Simulation summary

crystal  symmetry  method  bulk elastic modulus [GPa]
HgCd4TeSe4  I-4  r²SCAN+rVV10  51
Hg5Se4S  #160  r²SCAN+rVV10  55
Sn2KGe3  #63  r²SCAN  36
BeIr  #187  r²SCAN  253
ScLuAs2  #141  r²SCAN  88
Ru3Ni17Y4  #189  r²SCAN  158
Ga2Zr3Ge3Te  #59  r²SCAN  88
SnBaLi2S4  #121  r²SCAN+rVV10  42